Calculated properties

Q: What does r2SCAN give for Fe4Ni3Cu(112) surface (I4/mmm)?
A: The surface formation energy is 2.47 J/m².

Task: estimate the HSE06 result for Cs2SrCdBiAs (P4/nmm).
Answer: computed band gap 0.00 eV

Task: estimate the HSE06 result for MgPa2O6 (C2/c).
Answer: computed band gap 4.85 eV

Q: What does r2SCAN give for the (101) surface of Zr6RuOs2 (I4/mcm)?
A: The surface formation energy is 2.09 J/m².

Task: estimate the r²SCAN+DMFT at 600 K with no U on the anions, paramagnetic result for rutile tantalum(IV) oxide (double counting: following, kelvin: 600, wavelength: 633).
Answer: lowest plasmon energy (DMFT, best-conducting or mean polarization) 3.58 eV

Q: What does PBEsol give for KPo4Te3 (Pm-3m)?
A: The volume per atom is 34.5 Å³ per atom.

Q: What does the Wannier-Mott model (on r²SCAN's masses and permittivity) give for SrZnOTe (P6_3mc) (remark: by the Wannier-Mott model)?
A: The computed binding energy of the exciton associated with the optical gap is 0.06 eV.

Task: estimate the r2SCAN result for Sr3La4C14 (Immm).
Answer: ΔE_f -0.21 eV atom⁻¹